Computed values

With HSE, we obtain for Nb2TaMo (Fm-3m, No. 225) a formation energy of -0.05 eV/atom.
Calculations on TiWMoCo (Imm2, No. 44) with GGA-PBEsol yield a lattice constant a of 3.130 Å, a lattice constant b of 4.252 Å, a lattice constant c of 8.575 Å, a density of 11.25 g/cm³, a mean distance to the nearest neighbour of 2.636 Å and a shortest distance from W to its first shell of neighbours of 2.632 Å.